{"formula": "LiCa3", "sg": "Pm-3m", "xc": "GGA-PBE", "N(E) within ~0.4 eV of EF [states/eV per atom]": 1.038}